Computed values

- Ti2GaGe3, (010) film, about 11 Å thick (on the ordered crystal's own axes), with Nb for the outermost Ti: HSE06 density of states within about 0.2 eV of the Fermi level 0.409 states/eV per atom
- MoW4S6Te4, phosphorus substitutional on sulfur (P_{S}) (site 2 of 6) in a sheet, 1-in-18 replacement: r2SCAN (remark: doubtful) ionization potential 4.99 eV
- Mo3S5Te (space group Cm), sheet, 1 layer: rVV10 computed band gap 1.45 eV
- AlPtCoMn (110) (space group #216), thickness t = 8.4 Å: GAM density of states within about 0.2 eV of the Fermi level 0.605 states/eV per atom, largest spin moment on one atom 4.017 μB
- HgMg2Se3 (space group #9): HSE06 (remark: doubtful) hole mass (harmonic mean over directions) 0.511 m_e
- YGe2NbO6 (space group Amm2): SOGGA hole mass (harmonic mean over directions) 1.010 m_e
- Zr2I4BrCl (space group #6): HSE06+D3 computed band gap 1.01 eV
- PtAg (space group Pmmn), (010) surface, 4.7 Å film: HSE06 density of states within about 0.2 eV of the Fermi level 0.472 states/eV per atom